Calculations on the recoil ejection of GeBr from the surface of p(2×2)-reconstructed Ge(100) slab (initially adsorbate-free, tilted dimers) with Br added at a surface density of 1.6 nm⁻² (kick along the outward normal to the group GeBr as a whole, which has 3 Ge-Ge bonds to the surface and whose Ge lies 2.18 Å below the highest atom, 1.28 nm² cell at 0 K) with r2SCAN (remark: Bader's method divides the host's own bonds unreliably) yield a net Bader charge of the kicked germanium atom prior to recoil of 0.37 e and a mean partial charge from Bader analysis on the germanium attached to it before momentum transfer of 0.08 e.